Computed values

RaFeRuO6 (P312) by r2SCAN+U → me* (∥ ab) 3.1 mₑ